{"formula": "CsAu5Ga9", "sg": "P63/mmc", "xc": "DFT (r2SCAN)", "energy of formation [eV/atom]": -0.26}
{"formula": "N2Sr4Te", "sg": "Cmcm", "xc": "r2SCAN+rVV10", "energy of formation [eV/atom]": -1.06}
{"formula": "H2Hf2Pd", "sg": "I4/mmm", "xc": "DFT (r2SCAN)", "energy of formation [eV/atom]": -0.55}
{"formula": "ScCoIr2Ga4", "sg": "R-3m", "xc": "DFT (r2SCAN)", "energy of formation [eV/atom]": -0.50}
{"formula": "Al2Pd3Pt4", "sg": "C2/m", "xc": "DFT (r2SCAN)", "energy of formation [eV/atom]": -0.59}
{"formula": "Al6CrTi", "sg": "P4/mmm", "xc": "DFT (r2SCAN)", "energy of formation [eV/atom]": -0.31}
{"formula": "LaNa3Pa2Te6", "sg": "C2/m", "xc": "r2SCAN+rVV10", "energy of formation [eV/atom]": -1.24}
{"formula": "Mo5Ta2", "sg": "R-3m", "xc": "DFT (r2SCAN)", "energy of formation [eV/atom]": -0.15}
{"formula": "PoS8Sn3", "sg": "R-3m", "xc": "r2SCAN+rVV10", "energy of formation [eV/atom]": -0.39}
{"formula": "Co2NbTe3", "sg": "P21/m", "xc": "r2SCAN+rVV10", "energy of formation [eV/atom]": -0.29}
{"formula": "MnNp3S6", "sg": "Cmc2_1", "xc": "DFT (r2SCAN)", "energy of formation [eV/atom]": -1.88}
{"formula": "Au5Zn6", "sg": "Immm", "xc": "DFT (r2SCAN)", "energy of formation [eV/atom]": -0.21}
{"formula": "CoLiO4Pd", "sg": "Imma", "xc": "r2SCAN+U", "energy of formation [eV/atom]": -1.27}
{"formula": "Ir4MoRh", "sg": "Cmmm", "xc": "DFT (r2SCAN)", "energy of formation [eV/atom]": -0.21}
{"formula": "Au14ZnIn", "sg": "P4/mmm", "xc": "DFT (r2SCAN)", "energy of formation [eV/atom]": -0.06}
{"formula": "CaGa4S7", "sg": "Pmn2_1", "xc": "DFT (r2SCAN)", "energy of formation [eV/atom]": -1.06}